DFT results

Q: What does PBEsol give for Cu substituting for Ir in TiIrCoAl (P4mm) (1 in 8)?
A: The substitutional energy is 1.2 eV.

Q: What does r2SCAN+rVV10 give for a Br-for-Te substitution (BrTe) (site 1 of 3) in WMoSeTe<sub>3</sub> (#25) (1 out of 12)?
A: The a-axis length is 3.468 Å, the b-axis lattice constant is 13.87 Å, the length of lattice vector c is 6.039 Å, the ⟨d⟩ from the doped site to its 3 NNs is 2.646 Å and the change in cell volume per atom is -1.084 %.

Task: estimate the PBEsol result for Hf5CoZn4 (P4/mmm).
Answer: lowest q = 0 optical phonon frequency ν<sub>opt</sub> (minus sign if imaginary) 33.02 1/cm

Q: What does SevenNet-0 (machine-learned potential) give for Zr<sub>2</sub>Ni<sub>4</sub>ZnAl (#164)?
A: The lowest q = 0 optical phonon frequency ν<sub>opt</sub> (minus sign if imaginary) is 83.77 1/cm.